Calculated properties

LDA run on Ge6 Si1 Sn3 (R3m, No. 160) finished: enthalpy of formation = 0.06 eV/atom
PBEsol run on Cu1 O2 Sc1 (P-6m2, No. 187), pressure: 5 GPa finished: volumetric change = -3.125 %
RPBE run on Al1 Au3 La1 Si1 (P2/m, No. 10), in the unit cell of LaAu3GaAl finished: density of states within about 0.2 eV of the Fermi energy = 0.391 states/eV per atom
PBE run on Cd2 Mg1 Se3 (P3m1, No. 156), ordered P3m1 structure with 33% unlike-atom pairs finished: enthalpy of formation = -0.83 eV/atom
PBE run on ScYO3 (P63/mmc), at 6 GPa finished: volumetric change = -4.063 %
PBE run on GaP, sheet (remark: without LO-TO splitting) finished: highest Γ-point phonon frequency = 426 1/cm
PBE run on Ba2 O9 Sr1 Zr3 (P4/mmm, No. 123) finished: bulk modulus B = 151 GPa
LDA run on Al1 Li1 O2 (R-3m, No. 166) (remark: without LO-TO splitting) finished: highest Γ-point phonon frequency = 876 1/cm
LDA run on Al2 As4 B1 In1 (Pm, No. 6) finished: me* = 0.33 mₑ
PBE run on rhombohedral GeTe, (0001) in-plane biaxial strain of +2.25% (remark: without LO-TO splitting) finished: highest Γ-point phonon frequency = 125 1/cm; vs experimental value: unstrained GeTe (rhombohedral, R3m): highest zone-centre phonon = 122 cm⁻¹ (A1 mode, Raman)
SevenNet-l3i5 (machine-learned potential) run on Lu2InGaO6 (R3) finished: polycrystalline shear modulus in the Voigt-Reuss-Hill approximation = 65.42 GPa, aggregate Young's modulus Y (VRH) = 172.8 GPa, elastic stiffness constant C11 = 275.9 GPa, elastic stiffness constant C12 = 136.0 GPa, elastic stiffness constant C13 = 107.7 GPa, elastic stiffness constant C33 = 211.0 GPa
LDA run on Na2 Nb1 O6 Ta1 (R3, No. 146) (remark: doubtful: it includes the strain energy of another functional's geometry) finished: enthalpy of formation = -2.89 eV/atom